| Crystal | Space group | Case | Theory | Remark | Valence band maximum below the vacuum level [eV] |
|---|---|---|---|---|---|
| In2ZnAg2S5 (010) surface | Cm, No. 8 | 7.9 Å thick | PBEsol | - | 5.58 |
| CsHO (100) surface | Pnma, No. 62 | 8.8 Å thick | r2SCAN | - | 3.77 |
| CrIn2TeO8 (010) surface | Cmmm, No. 65 | 3.4 Å thick | HSE06 | doubtful: this k-mesh is coarse for a metal | 7.32 |
| Zn4HgS3Te2 (11-20) surface | R3m, No. 160 | 8.1 Å thick | PBEsol+D3(BJ) | - | 5.47 |
| BiHgCsF6 (11-20) surface | P312, No. 149 | 12.5 Å thick | LDA | - | 6.58 |
| ScKSe2 (10-10) surface | P-3m1, No. 164 | 13.6 Å thick | r2SCAN | - | 5.21 |
| MgHgZnTe3 | Cm | (010) surface, 8.9 Å film | LDA | - | 5.54 |
| AgF2H (11-20) surface | R-3m, No. 166 | 7.4 Å thick | HSE06@PBE | - | 7.74 |
| Lu2CCl2 | R-3m, No. 166 | two-dimensional (2D) nanosheet, thickness 1 layer | r2SCAN+D3(BJ) | - | 5.83 |
| ZnHgO2 (11-20) surface | R-3m, No. 166 | 9.6 Å thick | SCAN+rVV10 | - | 5.78 |
| Mo2Se3Te | Pm, No. 6 | two-dimensional (2D) nanosheet, thickness 1 layer | r2SCAN+D3(BJ) | doubtful | 5.36 |
| CsAgCl2 | - | (001) film, about 11 Å thick, with Na for the outermost Ag | PBEsol+D3 | - | 5.08 |
| CaAlSiN3 | P21 | (100) surface, 4.9 Å film | TASK | - | 3.03 |
| TiZr2HfO8 (010) surface | Imm2, No. 44 | 10.1 Å thick | PBEsol | doubtful: a label or description may not fit the structure that was computed | 7.20 |
| SnKH (010) surface | P21/m, No. 11 | 11.4 Å thick | PBEsol | - | 3.01 |
| Au2MgF8 | C2/m, No. 12 | two-dimensional (2D) nanosheet, thickness 1 layer | HISS+SOC | - | 10.19 |
| VMoWSe6 | - | two-dimensional (2D) nanosheet | BEEF-vdW | - | 5.56 |
| Co2Ge3O8 (100) surface | C2/m, No. 12 | 14.3 Å thick | r2SCAN | - | 4.83 |
| Ge3Si2C (11-20) surface | P3m1, No. 156 | 9.2 Å thick | HSE06 | - | 4.65 |
| SnInBr3 (11-20) surface | R-3, No. 148 | 7.8 Å thick | r2SCAN | - | 5.55 |
| Sn2CaTe3 (10-10) surface | P-3m1, No. 164 | 15.4 Å thick | LDA | - | 5.03 |
| PdBaS2 | - | (110) surface slab, t ≈ 11 Å, outermost Ba atoms replaced with Sr | r2SCAN | - | 3.82 |
| AlZnPS | - | (11-20) surface slab, around 13 Å in thickness, indices relative to the ordered structure's axes, outermost P exchanged for N | LDA | - | 5.46 |
| SnPb4SSe4 (11-20) surface | R3m, No. 160 | 4.3 Å thick | HSE06 | - | 5.03 |